RPBE run on diffusion of the interstitial F in bulk Al3Sc (remark: the same calculation in r2SCAN missed its lab check) finished: migration barrier = 0.50 eV
r²SCAN run on Ta2C [P-3m1, trigonal], Ir_i diffusion (remark: not checked against measurements) finished: migration barrier (within the (001) plane) = 3.69 eV, upper bound on the migration barrier (in all three dimensions) = 3.88 eV, solution energy at the highest saddle (against bulk Ir) = 9.13 eV
optB86b-vdW on r2SCAN geometries run on NbB2 [P6/mmm, hexagonal], zinc diffusion via vacancies, on the Nb sublattice, in a pair with one Nb vacancy (remark: not checked against measurements; an upper bound; activation energies built on it missed their lab check) finished: migration barrier (within the (001) plane) = 5.20 eV, top of the highest hop in which the guest moves (above the lowest guest-vacancy pair) = 0.12 eV
r²SCAN run on diffusion of the interstitial B in bulk CsCl-type RuAl (remark: not checked against measurements) finished: migration barrier = 1.38 eV